1. H interstitial in amorphous In-W-Zn-O (In:W:Zn = 3:1:2), Fermi level at the conduction band minimum, against ½H2: HISS (remark: a learned potential made the glass; the activation energy is too high, to judge by measurements on In-Ga-Zn oxides) standard deviation over samples of the lowest formation energy plus long-range migration barrier (charge +1) 0.07 eV